Simulation summary

Within r²SCAN+rVV10, Ru2Se4Sn in #1 is found to have an E_f of -0.44 eV/atom.